Computed values

N_Si–H complex near the SiO₂/Si(001) interface (model 3) (3.9 Å on the silicon side of interface no. 1) was studied in DFT-HSE06 (remark: one site in one model; shallow levels aren't counted), where its stable defect charge state q from VBM to CBM of Si equals 0.00 e.